Simulation summary

| crystal | symmetry | system | theory | result |
|---|---|---|---|---|
| HfZrS₄ | P3̄m1 | +4.5% biaxial strain parallel to (0001), zero out-of-plane strain | LDA | lowest zone-center optical phonon frequency (negative if imaginary) 23.42 cm^-1 |
| Ti₂ZrSnO₈ | I4̄ | uniaxial strain ∥ [001]: +2.4%, transverse dimensions constant | GGA-PBEsol | conduction-band effective mass 1.18 mₑ |